r2SCAN gives the (131) facet of orthorhombic Ti₅Ge (space group Cmmm) a workfunction of 4.2 eV.
r2SCAN predicts that the (100) surface of Sr8Pd23NbO32 (space group Imm2) has a workfunction of 3.4 eV.
r2SCAN gives the (100) surface of B19 WIr (space group Pmma) a workfunction of 5.0 eV.
r2SCAN gives the (211) surface of Mg8In (space group I4/mmm) a workfunction of 3.7 eV.
r2SCAN predicts that the (001) surface of Mn5Ga2Si (space group Cmcm) has a workfunction of 4.0 eV.
r2SCAN gives the (31-2) facet of monoclinic AlMn₆Ge (space group C2/m) a workfunction of 4.5 eV.
r²SCAN+rVV10 gives the (10-1) facet of monoclinic GaY₆Te₃S₂ (space group C2/m) a workfunction of 3.1 eV.
r2SCAN gives the (113) facet of triclinic Ag₅Mg₂Li₂ (space group P-1) a workfunction of 3.7 eV.
r2SCAN predicts that the (211) surface of TaTc (space group Pm-3m) has a workfunction of 3.9 eV.
r²SCAN+rVV10 predicts that the (10-17) facet of rhombohedral Th₂C (space group R-3m) has a workfunction of 2.9 eV.
r²SCAN+rVV10 gives the (211) facet of tetragonal YB₄ (space group P4/mbm) a workfunction of 4.3 eV. When YB4 (phase not stated) is measured, the work function is 3.45 eV (1890 K, effective work function, approximate, thermionic emission).
r2SCAN gives the (100) surface of BaCe2O4 (space group Pnma) a workfunction of 1.9 eV.
r2SCAN gives the (102) facet of tetragonal Al₄Ru (space group P-42₁c) a workfunction of 4.3 eV.
r2SCAN predicts that the (110) facet of tetragonal Ag₂Mg₉Ba (space group I4₁/amd) has a workfunction of 3.1 eV.
PBEsol gives the (100) facet of orthorhombic In₂Mg₃Ge₃ (space group Pnma) a workfunction of 3.9 eV.
r2SCAN predicts that the (112) surface of ScIrGe (space group Pnma) has a workfunction of 4.2 eV.
r2SCAN gives the (211) facet of tetragonal CoFe₃ (space group P4/mmm) a workfunction of 4.3 eV.
r2SCAN predicts that the (100) facet of cubic Fe₅Ti (space group F-43m) has a workfunction of 4.3 eV.
r2SCAN gives the (112) surface of YWB4 (space group Immm) a workfunction of 3.5 eV.
r²SCAN+rVV10 gives the (10-11) facet of rhombohedral HfTe (space group R-3m) a workfunction of 4.8 eV.
r2SCAN predicts that the (310) facet of tetragonal InPr₂Ge₂ (space group P4/mbm) has a workfunction of 3.4 eV.
r2SCAN predicts that the (110) surface of ErPd2Ge (space group Pnma) has a workfunction of 4.2 eV.
r²SCAN+rVV10 gives the (101) facet of monoclinic Ge₅Se₇ (space group C2/m) a workfunction of 5.2 eV.
r2SCAN predicts that the (103) facet of tetragonal Fe₈N (space group I4/mmm) has a workfunction of 4.2 eV.